Calculated properties

Formula  Symmetry  System  Functional  Remark  Surface energy σ [J/m²]  measured
MoTi(010) slab  #65  9.2 Å film  MACE-MPA-0 (machine-learned potential)  -  2.16  -
ferroelectric sodium nitrite(010) slab  -  10.8 Å film  BLYP  doubtful: it includes the strain energy of another functional's geometry  0.37  -
IrZr2(101) slab  #140  4.3 Å film  LDA  doubtful: it includes the strain energy of another functional's geometry  2.20  -
Ga2InAs3(100) slab  #44  8.2 Å film  PET-MAD-S 1.6 (machine-learned potential)  -  0.61  -
CoIrGeSi(001) slab  #4  14.1 Å film  r²SCAN  -  1.45  -
silica(100) slab  #141  7.1 Å film  PBEsol  doubtful: it includes the strain energy of another functional's geometry  1.28  SiO2 (amorphous): mean surface energy 0.259 J/m² (296 K, surface in air, HF solution calorimetry)
Ti3WC4(11-20) slab  #166  7.7 Å film  PBEsol  doubtful: it includes the strain energy of another functional's geometry  3.71  -
TiHfN2(110) slab  #123  8.8 Å film  r2SCAN+rVV10  doubtful: it includes the strain energy of another functional's geometry  1.88  -
monoclinic sodium hydroxide(010) slab  -  10.1 Å film  r²SCAN  -  0.51  -
Pt2GeSi(100) slab  #31  7.2 Å film  PET-OMAD-S (machine-learned potential)  -  1.53  -
Ag3In(100) slab  #139  8.4 Å film  PET-OMat-S (machine-learned potential)  -  0.77  -
AlGa2Sb3(110) slab  #20  17.4 Å film  r2SCAN+D3(BJ)-ATM  doubtful: it includes the strain energy of another functional's geometry  1.07  -
TiWRu2  P4/mmm  (110) surface, 12.5 Å film  r²SCAN  doubtful: it includes the strain energy of another functional's geometry  2.58  -
L12 Cu3Au(111) slab  #221  4.3 Å film  SevenNet-l3i5 (machine-learned potential)  -  1.08  -
wurtzite indium nitride(11-20) slab  #186  9.0 Å film  PET-OMAD-S (machine-learned potential)  -  1.43  -
α-titanium(0001) slab  #194  9.2 Å film  PBEsol  -  2.16  Ti (P63/mmc): mean surface energy 1.7 J/m²